First-principles data

one Li atom on suspended single-layer 1H-MoTe2 with two vertically aligned Te vacancies, one per face, adatom at its adsorption site, supercell with 61 sheet atoms
functional: r²SCAN+rVV10
HOMO energy relative to the vacuum level on the atom's side: -4.46 eV
LUMO energy referenced to vacuum at the atom-bearing face: -3.86 eV